Q: What does r2SCAN+D3(BJ) give for a neutral H vacancy (site 1 of 2) in ZnP2O4H4 (space group Pmma) (44-atom cell)?
A: The total spin moment ms of the cell is 1 Bohr magnetons and the maximum local spin moment is 0.108 Bohr magnetons.

Q: What does r²SCAN give for a Ce atom occupying a La lattice site (CeLa) (16-fold site) in La3NPSb (space group P2_1/m) (substitution level 1/12) (remark: doubtful: the moment doesn't fit the electron count, so bands are partly filled on this k-mesh)?
A: The total spin moment ms of the cell is 0.778 Bohr magnetons and the maximum local spin moment is 0.723 Bohr magnetons.

Q: What does r2SCAN+rVV10 give for a Cu atom occupying a Co lattice site (CuCo) (next to 6 Co, 2 Ge and 3 Si) in Co7Ge3Si (space group P3m1) (substitution level 1/21) (remark: doubtful)?
A: The total spin moment ms of the cell is 17.9 Bohr magnetons.

Q: What does r2SCAN+D3(BJ)-ATM give for a Se atom occupying an I lattice site (SeI) (site 3 of 3) in LuSbI6 (space group C2) (substitution level 1/24)?
A: The total spin moment ms of the cell is 1 Bohr magnetons and the maximum local spin moment is 0.515 Bohr magnetons.

Q: What does r2SCAN+rVV10 give for a Rh atom occupying a Si lattice site (RhSi) in InSiTe3 (space group P-31m) (substitution level 1/6) (remark: doubtful)?
A: The total spin moment ms of the cell is 0.500 Bohr magnetons and the maximum local spin moment is 0.196 Bohr magnetons.

Q: What does SCAN+rVV10 give for a neutral N vacancy (next to 2 S) in VS2N3Cl2 (space group P-1) (32-atom cell)?
A: The total spin moment ms of the cell is 0.999 Bohr magnetons and the maximum local spin moment is 0.930 Bohr magnetons.

Task: estimate the GGA-PBEsol result for a Ti atom occupying a vanadium lattice site (Ti_V) in Mg3V2O8 (magnesium orthovanadate) (space group R-3m) (substitution level 1/4).
Answer: total spin moment ms of the cell 1 Bohr magnetons and maximum local spin moment 0.177 Bohr magnetons

Task: estimate the r2SCAN+rVV10 result for a Ni atom occupying a vanadium lattice site (Ni_V) in magnesium vanadium oxide (MgV2O4) (space group I4_1/amd) (substitution level 1/8) (remark: doubtful: the smearing may have much effect on the result).
Answer: total spin moment ms of the cell 0.473 Bohr magnetons

Task: estimate the rev-vdW-DF2 result for a Na atom occupying an Al lattice site (NaAl) (site 1 of 2) in CaAl2O4 (monocalcium aluminate) (space group P2_1/m) (substitution level 1/8).
Answer: total spin moment ms of the cell 2 Bohr magnetons and maximum local spin moment 0.403 Bohr magnetons

Task: estimate the r2SCAN+D3(BJ) result for a neutral Sb vacancy (3-fold site) in Ba3Sc2Sb4 (space group C2/m) (36-atom cell).
Answer: total spin moment ms of the cell 1 Bohr magnetons and maximum local spin moment 0.176 Bohr magnetons

Q: What does BLYP give for a Bi atom occupying a Te lattice site (BiTe) (next to 1 Cd and 3 Zn) in magnesium cadmium zinc telluride (MgCdZn2Te4) (space group R3m) (substitution level 1/16) (remark: doubtful: the moment doesn't fit the electron count, so bands are partly filled on this k-mesh)?
A: The total spin moment ms of the cell is 0.555 Bohr magnetons and the maximum local spin moment is 0.221 Bohr magnetons.

Task: estimate the GGA-PBEsol result for the neutral F vacancy (VF) in Cs2TeO2F4 (space group C2/m) (supercell of 36 atoms).
Answer: total spin moment ms of the cell 1 Bohr magnetons and maximum local spin moment 0.293 Bohr magnetons

Task: estimate the MS1 result for an In atom occupying a Ti lattice site (InTi) in titanium tin oxide (Ti2SnO6) (space group P-31m) (substitution level 1/6).
Answer: total spin moment ms of the cell 1 Bohr magnetons and maximum local spin moment 0.078 Bohr magnetons

Task: estimate the r²SCAN result for Pt substituting for Al in wurtzite AlN (space group P63mc) (1 in 36).
Answer: total spin moment ms of the cell 3 Bohr magnetons and maximum local spin moment 1.151 Bohr magnetons

Task: estimate the r²SCAN result for neutral antisite Se on the Hg sublattice (SeHg) (next to 4 Te) in ZnHg2SeTe2 (space group P3m1) (supercell of 24 atoms).
Answer: total spin moment ms of the cell 2 Bohr magnetons and maximum local spin moment 0.588 Bohr magnetons

Q: What does mBEEF give for an Ag atom occupying a Sn lattice site (AgSn) in strontium tin oxide (Sr3Sn2O7) (space group Cmcm) (substitution level 1/8)?
A: The total spin moment ms of the cell is 1 Bohr magnetons and the maximum local spin moment is 0.339 Bohr magnetons.

Task: estimate the r²SCAN result for the neutral In vacancy (VIn) (site 4 of 4) in indium gallium aluminum nitride (In4GaAl3N8) (space group Pm) (supercell of 32 atoms).
Answer: total spin moment ms of the cell 3 Bohr magnetons and maximum local spin moment 0.615 Bohr magnetons

Task: estimate the r2SCAN+D4 result for a P atom occupying a S lattice site (PS) (next to 2 Th) in ThCs2H2S4 (space group P-1) (substitution level 1/16).
Answer: total spin moment ms of the cell 1 Bohr magnetons and maximum local spin moment 0.567 Bohr magnetons

Task: estimate the GGA-PBEsol result for an Ir atom occupying a vanadium lattice site (Ir_V) in zircon gadolinium vanadate (substitution level 1/6).
Answer: total spin moment ms of the cell 42 Bohr magnetons and maximum local spin moment 6.879 Bohr magnetons

Task: estimate the mBJ result for a P atom occupying a S lattice site (PS) in Li4SSe (space group P4/mmm) (substitution level 1/4).
Answer: total spin moment ms of the cell 1 Bohr magnetons and maximum local spin moment 0.346 Bohr magnetons

Q: What does r²SCAN give for a Pd atom occupying a Mg lattice site (Pd_Mg) in magnesium vanadium oxide (MgVO3) (space group Cmcm) (substitution level 1/6) (remark: doubtful)?
A: The total spin moment ms of the cell is 4 Bohr magnetons.

Task: estimate the r2SCAN+D3(BJ) result for the neutral Zn vacancy (VZn) (site 1 of 6) in magnesium cadmium zinc oxide (MgCdZn6O8) (space group Pm) (supercell of 32 atoms).
Answer: total spin moment ms of the cell 1.995 Bohr magnetons and maximum local spin moment 0.400 Bohr magnetons

Task: estimate the r²SCAN result for Zn substituting for C (2-fold site) in Mg2C3 (space group Pnnm) (1 in 24).
Answer: total spin moment ms of the cell 2 Bohr magnetons and maximum local spin moment 0.261 Bohr magnetons

Task: estimate the r2SCAN+D3(BJ) result for a Ge atom occupying a Sb lattice site (GeSb) in SbSeCl (space group R-3m) (substitution level 1/8) (remark: doubtful: the moment doesn't fit the electron count, so bands are partly filled on this k-mesh).
Answer: total spin moment ms of the cell 0.852 Bohr magnetons and maximum local spin moment 0.172 Bohr magnetons